DFT results

PBE predicts that NiSi (001) (No. 59) (9.4 Å thin film) has a density of states within about 0.2 eV of the Fermi energy of 0.439 states/eV per atom. LDA (VWN) gives MnCu5 (P2/m) a density of states within about 0.2 eV of the Fermi energy of 0.482 states/eV per atom, an electron spin polarization in an energy window around EF of -33.57 % and a largest atomic spin magnetic moment of 3.233 Bohr magnetons. LDA gives NbP (11-20) (No. 187) (9.9 Å thin film) a density of states within about 0.2 eV of the Fermi energy of 0.598 states/eV per atom. PBEsol gives a (001) film of TaC (about 13 Å thick, with Nb for the outermost Ta) a density of states within about 0.2 eV of the Fermi energy of 0.297 states/eV per atom. PBEsol predicts that the (10-10) surface of NiAs-type BiNi (P63/mmc) (14.2 Å film) has a density of states within about 0.2 eV of the Fermi energy of 0.719 states/eV per atom. PBE gives ZrTe2 (No. 164) a density of states within about 0.2 eV of the Fermi energy of 0.328 states/eV per atom and a ⟨vF⟩ of 5.355 10⁵ m/s. PBE gives the (001) surface of C54 TiGe2 (Fddd) (8.7 Å film) a density of states within about 0.2 eV of the Fermi energy of 0.945 states/eV per atom. PBEsol gives L10 FeNi (110) (No. 123) (7.0 Å thin film) a density of states within about 0.2 eV of the Fermi energy of 1.072 states/eV per atom, an electron spin polarization in an energy window around EF of -63.32 % and a largest atomic spin magnetic moment of 2.876 Bohr magnetons. PBEsol gives the (10-10) surface of C14 HfAl2 (P63/mmc) (9.0 Å film) a density of states within about 0.2 eV of the Fermi energy of 0.485 states/eV per atom. LDA predicts that a (100) slab of Ag3Mg (~8 Å thick, outermost Mg replaced by Zn) (remark: doubtful) has a density of states within about 0.2 eV of the Fermi energy of 0.343 states/eV per atom. PBE gives ordered Zr0.5Ti0.5N (No. 59) a density of states within about 0.2 eV of the Fermi energy of 0.389 states/eV per atom. PBEsol gives HfNbC2 (P4/mmm) a density of states within about 0.2 eV of the Fermi energy of 0.297 states/eV per atom and a ⟨vF⟩ of 7.045 10⁵ m/s.